DFT results

According to hybrid DFT (HSE06), monoclinic Ba2Zn2Ge (#15) (lattice fixed to that of Ba2Zn2Sn) (remark: doubtful) has a near-Fermi-level density of states (DOS, window half-width ≈ 0.2 eV) of 0.529 states/eV per atom.
According to MS-PBEl, cubic NbRu4Al (#216) has a near-Fermi-level density of states (DOS, window half-width ≈ 0.2 eV) of 1.067 states/eV per atom.